First-principles data

Rh(100) with adsorbed BHOC(CH$_{3}$)(CHC(CH$_{3}$)(O)) / rev-vdW-DF2 (remark: a bond is so stretched that an adsorbate may be little more than its pieces; some starts fell apart, so it may be short-lived) / shortest B–Rh bond length between adsorbate and surface: 2.18 angstrom / shortest H–Rh bond length between adsorbate and surface: 1.80 angstrom / shortest C–Rh bond length between adsorbate and surface: 2.16 angstrom / shortest O–Rh bond length between adsorbate and surface: 2.10 angstrom / internal B-O bond length of the adsorbate: 1.39 angstrom / longest intra-adsorbate O-C bond length: 1.46 angstrom